Simulation summary

| crystal | space group | system | method | ionization energy [eV] |
|---|---|---|---|---|
| PbP7 | P21/c | (011) surface, ending in P over Pb, from the bulk band edges | HSE06 hybrid DFT | 4.78 |